Crystal & Space group & System & Functional & Work function Φ [eV] \\
\hline
C14 Mg$_2$Er & - & (10-10) facet, 5.3 Å thin film & PBEsol & 3.15 \\
Ti2Ru3Sb2 & R3m & (11-20) surface, 8.7 Å film & PBEsol & 4.13 \\